Simulation summary

r2SCAN gives Rb (space group Im-3m) a number of 4p electrons per rubidium atom in filled states of 6.0 and a mean energy of the filled rubidium 4p states measured from the Fermi level of -13.67 eV.

HSE06 predicts that CuAuSe₂S₂ (space group P2₁/m, #11) has a calculated lowest direct bandgap of 1.17 eV, a calculated band gap in the presence of spin-orbit coupling of 0.70 eV and a calculated E_g^dir (with SOC) of 1.19 eV.

HSE06 predicts that strontium metavanadate (space group Pnma, #62) has a calculated band gap E_g of 4.33 eV.

r2SCAN predicts that MgIn₂Ga (space group P4/mmm, #123) has a compression modulus of 49 GPa.

r2SCAN predicts that MgRuCuGa (space group Pmmm, #47) has an elastic stiffness C11 of 219 GPa, an elastic stiffness C12 of 128 GPa, an elastic stiffness C13 of 98.7 GPa, an elastic stiffness C22 of 275 GPa, an elastic stiffness C23 of 60.1 GPa and an elastic stiffness C33 of 230 GPa.

r2SCAN predicts that WMoRhPt (space group Pmmm) has an elastic stiffness C11 of 434 GPa, an elastic stiffness C12 of 286 GPa, an elastic stiffness C13 of 203 GPa, an elastic stiffness C22 of 439 GPa, an elastic stiffness C23 of 201 GPa and an elastic stiffness C33 of 513 GPa.

r2SCAN gives Sc₃ZrS₄ (space group P2/c, #13) an unscreened free-electron (Drude) plasma energy of 4.87 eV, a smallest eigenvalue of the unscreened plasma frequency tensor of 4.15 eV, a lowest plasmon energy ħω_pl of 3.03 eV, an extent of the optically clear region above the plasmon energy of 0.06 eV, a Q_LSP (−ε′/ε″) at 633 nm of 2.2 and a solar-weighted absorptance of an optically thick sample of 25 %.

r2SCAN gives BaSbF6 (space group C2/m) a number of 2p electrons per fluorine atom in filled states of 5.6 and a VBM-referenced center of mass of the occupied F 2p partial DOS of -5.25 eV.

r2SCAN predicts that Sr3Ru4Sn4 (space group I-43m) has a compression modulus of 90 GPa.

r2SCAN predicts that La₂Pt₃CuZn₄ (space group P4̄m2, #115) has an absorption cross section per unit volume of a small sphere in water from 400 to 700 nm of 22 μm²/μm³ and an absorption cross section per unit volume of a small sphere in water from 700 to 1350 nm of 4.8 μm²/μm³.

r2SCAN gives Ti₂Pd₂Sn (space group R3̄m, #166) a μ_0M_s of 0.30 T and a DOS spin polarization at E_F of 70 %.

r2SCAN gives Gd₅Lu₃O₁₂ (space group I2₁2₁2₁, #24) an elastic stiffness C11 of 218 GPa, an elastic stiffness C12 of 112 GPa, an elastic stiffness C13 of 112 GPa, an elastic stiffness C22 of 220 GPa, an elastic stiffness C23 of 112 GPa and an elastic stiffness C33 of 221 GPa.

r2SCAN gives elpasolite Rb₂NaGdF₆ an enthalpy of formation of -3.53 eV atom⁻¹.

r2SCAN+U+rVV10 predicts that TlAgMnCl₄ (space group P2₁/m, #11) has a distance between the nearest manganese and chlorine atoms of 2.34 Å, a distance between the nearest silver and chlorine atoms of 2.55 Å and a distance between the nearest thallium and chlorine atoms of 3.12 Å.

r2SCAN+rVV10 gives K2Na2HgAs2 (space group R-3m) a number of 4p electrons per arsenic atom in filled states of 4.6 and a VBM-referenced center of mass of the occupied As 4p partial DOS of -1.03 eV.

r2SCAN predicts that Pd₄PtIn₅ (space group P4/mmm, #123) has an interband contribution to ε_2 at 0.5 eV of 19, an interband contribution to ε_2 at 0.75 eV of 5.0, an interband contribution to ε_2 at 1 eV of 2.4, an interband contribution to ε_2 at 1.25 eV of 2.3, an interband contribution to ε_2 at 1.5 eV of 2.7 and an interband contribution to ε_2 at 2 eV of 6.7.